First-principles data

Sr2NiRhGa4 (Amm2) / r2SCAN meta-GGA / ΔEf -0.57 eV atom⁻¹
Rb2SrCd2Te4 (C2/m) / r2SCAN+rVV10 / hole effective mass at 3° from the c axis 0.37 mₑ / b-axis hole effective mass 1.6 mₑ / effective hole mass along a direction tilted 3° from the normal to the b–c plane 5.7 mₑ